First-principles data

brannerite-type cadmium metavanadate [#12], v(O), crystallographic site 4i, (x, y, z) = (0.33, 0, 0.87)
functional: r2SCAN with HSE06 band edges
remark: further charges may be stable
emission width at 300 K (hole capture at charge +1): 0.49 eV

h-BN [P63/mmc], B on N's site next to C on N's site
functional: HSE06 hybrid DFT
remark: B_N–C_N(+3) may not be converged
metastable transition level above valence band (+3/+2): 0.75 eV
metastable transition level below conduction band (+3/+2): 4.81 eV

Ho2SbO2 [I4/mmm], (001) surface, ending in Ho over 2 O
functional: r2SCAN meta-GGA
work function: 3.98 eV

monoclinic ZrO2 [P21/c], La on Zr's site
functional: HSE06 hybrid DFT
remark: the host may rearrange around La_Zr(+2)
net spin moment (charge +2): 3 μB

NiV₄S₈(001) slab [#12], 2 S termination above V, from the bulk band edges
functional: r2SCAN meta-GGA
ionization energy: 5.76 eV

In₃AlSb₄ [#215], Hᵢ, at the defect's most favorable μ limit
functional: r2SCAN+rVV10 with HSE06 band edges
formation energy with Fermi level at valence band top (charge +1): 1.45 eV
formation energy with Fermi level at valence band top (charge -1): 2.27 eV

AgSnO(AsO4) [C2/c], N on O's site, site 8f at 0.1 0.21 0.62
functional: r2SCAN with HSE06 band edges
transition level above valence band (+1/0): 0.59 eV
transition level below conduction band (+1/0): 1.70 eV
transition level above valence band (0/-1): 1.54 eV
transition level below conduction band (0/-1): 0.76 eV

pyrite-type copper disulfide(210) slab, a half-occupied layer of S termination above a half-occupied layer of Cu, a half-occupied layer of S and S
functional: r2SCAN meta-GGA
outer atoms move out from slab middle (S): 0.10 Å